[binary-encounter-Bethe (BEB) theory on Hartree-Fock orbitals with an ωB97M-V threshold] gaseous C6F6, name: hexafluorobenzene: maximum total electron-impact ionization cross section = 13.7 Å²
[GGA-PBEsol] tetragonal (P42/nmc) HfO2:Al with Al at a cation-site fraction of 12.5% and compensating V_O at an O-site fraction of 3.12%, epitaxially strained to the (001) plane of the polar phase at 0% biaxial strain, in its own lowest-energy orientation, single Hf28Al4O62 SQS (remark: not checked against measurements; the tetragonal cell is distorted, and is tetragonal only on average): shortest pseudocubic lattice parameter = 4.976 Å, pseudocubic lattice parameter b_pc, with a_pc ≤ b_pc ≤ c_pc = 5.022 Å, largest of the three pseudocubic cell lengths = 5.243 Å
[HSE06 on r²SCAN geometries] amorphous oxide with a metal composition of In:Ga:Zn = 10:1:1, In atom (bonded to 6 O at 2.10 to 2.59 Å), sample 2, generated by quenching, no defect introduced (remark: such values missed their lab check, which had only other elements; a learned potential made the glass): C_Q (e²qQ/h) of ¹¹⁵In = -257 MHz
[r²SCAN+rVV10] SiO2 with an amorphous structure, one NH3 molecule, most favorable site in one cell, center to nearest glass atom 2.29 Å before insertion, shortest contact after insertion 1.88 Å for H–O, no thermal motion (remark: a learned potential made the glass): rigid-host harmonic ω_max of the guest = 3540 cm-1, 2nd highest harmonic frequency of the guest (host atoms fixed) = 3500 cm-1, 3rd highest harmonic frequency of the guest (host atoms fixed) = 3400 cm-1, 4th highest harmonic normal-mode frequency of the gas species with the glass network fixed = 1650 cm-1, 5th highest harmonic normal-mode frequency of the gas species with the glass network fixed = 1620 cm-1, 6th highest harmonic normal-mode frequency of the gas species with the glass network fixed = 1310 cm-1
[r²SCAN] glassy Ga2O3, O atom (bonded to 3 Ga at 1.80 to 1.98 Å), sample 3, generated by quenching, no defect introduced (remark: such values missed their lab check; a learned potential made the glass): C_Q (e²qQ/h) of ¹⁷O = 4.82 MHz, quadrupolar asymmetry = 0.68
[optB88-vdW//PBE0-D3(BJ)] gas-phase reaction Ni(dmap)2 → Ni(dmap)(CH3) + CH3N(CH3)CH2CHO, dmap: 1-dimethylamino-2-propoxide (remark: not checked against measurements; a ground state's spin is unsure): reaction enthalpy Δ_rH at T = 298 K = 269.0 kJ mol⁻¹
[GGA-PBEsol] the Pd adatom on Si-terminated MnP-type PdSi(011), ideal cut, lowest-energy termination (remark: not checked against measurements; this ideal face wouldn't be stable in equilibrium): effective formation energy, measured from the perfectly stoichiometric bulk crystal at 300 °C = 1.22 eV
[DFT-LDA] bilayer of α-In2Se3-type Ga2S3 (fourfold side down) on α-In2Se3-type Ga2S3 (fourfold side up) sliding from AcBbA BaAcB to AcBbA CbBaC stacking, site order: bottom to top, uppercase = anion (remark: not checked against measurements): lattice parameter fixed to that of the isolated monolayer = 3.554 Å, peak interlayer shear stress (out of AcBbA CbBaC stacking) = 325 MPa